Computed values

With r2SCAN+rVV10, we obtain for MoCl5 adsorbed on a full inhibitor layer of aniline (bound by aniline → C6H6N* + ½ H2; 2.4 per nm²), less one molecule per cell, on bare tantalum(110) (A = 1.23 nm² per cell) a shortest adsorbate–surface Cl–Ta distance (Cl of the adsorbate, Ta of the surface) of 2.44 Å, a shortest adsorbate–surface Mo–Ta distance (Mo of the adsorbate, Ta of the surface) of 2.70 Å, a height of the precursor's Mo relative to the undisturbed layer's topmost non-H atom of -0.3 Å and a net Bader charge of the adsorbed molecule of -2.37 e.